ordered In0.2Ga0.8P (No. 82), lattice fixed to that of InGa4As5 by DFT-LDA → directional harmonic mean hole mass ⟨1/m_h*⟩⁻¹ 0.096 m0